DFT results

TlGaO2 (space group C2/m), Ge substituting for Ga, 1 in 6
functional: r2SCAN+rVV10+SOC
remark: doubtful: it relaxed to a cell whose proportions differ from the given one's by over 8%
theoretical electronic gap between occupied and empty levels: 0.000 eV

cesium magnesium bromide CsMgBr₃ (space group P6₃/mmc, no. 194), neutral Br interstitial, supercell size: 30 atoms
functional: r2SCAN+D3(BJ)
theoretical widest gap in the density of states around E_F: 3.100 eV
theoretical electronic gap between occupied and empty levels: 0.941 eV

MgInVCl6 (space group P312)
functional: PET-OMat-S (machine-learned potential)
G_H: 8.22 GPa
VRH-averaged elastic modulus E: 21.47 GPa
C11: 41.45 GPa
C12: 18.35 GPa
C13: 11.59 GPa
C33: 18.01 GPa

Ti2Ag5 (space group I4/mmm)
functional: WC
electronic DOS in a window of about ±0.2 eV centered on the Fermi energy: 0.392 states/eV per atom

Mg2InBi (space group P4/mmm), Sn substituting for Bi, 1 in 8
functional: WC
remark: doubtful: it includes the strain energy of another functional's geometry
energy of substitution: 0.0 eV

ScGaN2 (space group C2/m), (010) surface, 7.7 Å film
functional: BEEF-vdW
remark: doubtful: it includes the strain energy of another functional's geometry
γ_surf: 2.3 J/m^2

barium magnesium zinc antimonide Ba₃MgZn₅Sb₆ (space group P31m, no. 157)
functional: r²SCAN
formation energy: -0.7 eV per atom

CoPd intermetallic, (10-10) surface slab, ~9 Å thick ({211} of the parent cubic lattice)
functional: r²SCAN
electronic DOS in a window of about ±0.2 eV centered on the Fermi energy: 1.025 states/eV per atom
electron spin polarization in an energy window around E_F: -63.68 %
maximum site-projected spin moment: 2.084 μB

cobalt platinum silicide CoPtSi (space group F-43m, no. 216)
functional: HSE06
remark: doubtful: it includes the strain energy of another functional's geometry
formation energy: -0.5 eV per atom

silver niobium selenide AgNbSe₃ (space group Cmcm, no. 63), (100) slab, 3.5 Å thick film
functional: GAM
EA: 4.8 eV

Ru2Al3 (space group I4/mmm), Cu substituting for Al (next to 6 Al and 8 Ru), 1 in 15
functional: r²SCAN
energy of substitution: 2.3 eV

Ag₂TeS₂Se (space group Cc, no. 9)
functional: r²SCAN
theoretical widest gap in the density of states around E_F: 1.495 eV
theoretical electronic gap between occupied and empty levels: 1.495 eV

platinum nickel silicide PtNiSi (space group P4/nmm, no. 129)
functional: PBEsol+DMFT
largest lasting magnetic moment of any d shell in the paramagnetic regime: 0.030 μB
largest instantaneous d-shell moment m_inst: 0.948 μB

Sc3Cu2Ga3 (space group Cmcm)
functional: r²SCAN
electronic DOS in a window of about ±0.4 eV centered on the Fermi energy: 0.561 states/eV per atom

titanium manganese sulfide TiMn₂S₆ (space group C2/m, no. 12), free-standing 2D crystal, N = 2 layers
functional: r2SCAN+rVV10
IP: 5.9 eV

Zr₂CN (space group P3m1, no. 156), neutral C vacancy (site 3 of 3), 36 atoms per supercell, pure elements as reference
functional: LDA
remark: doubtful: it includes the strain energy of another functional's geometry
formation energy E_f: 1.4 eV